crystal	symmetry	case	theory	remark	E_surf [J m-2]
InTe	Pm-3m	(100) surface	r²SCAN+rVV10	perhaps lowered by a distortion	0.20
ZnGe(SO4)3	R3c	(10-11) surface	r2SCAN meta-GGA	may be polar	0.60
Hf4IrNi(211) surface	I422	-	r2SCAN meta-GGA	-	1.97
P2Rh2Sr(103) surface	I4/mmm	-	DFT (PBEsol)	-	0.90